BeHgZnTe3 (space group Imm2), (010) surface, 6.4 Å film by MS1 → electron affinity 3.8 eV
PbZnS2 (space group P3m1), neutral Pb vacancy (4-fold site), 32-atom cell, from the pure elements by PET-OMat-S+D3(BJ) (machine-learned potential) → defect formation energy 2.2 eV
BaCu$_2$P$_4$ (space group Fddd, no. 70), O at the P position (O$_{P}$), 1/24 substitution by HSE06 → density of states within about 0.4 eV of the Fermi level 0.115 states/eV per atom
Sc3In3Ga2N8 (space group C2/m), neutral In-on-Sc antisite (site 2 of 2), 48-atom cell by HSE06 → calculated widest gap near the Fermi level 2.436 eV, calculated gap between filled and empty levels 2.436 eV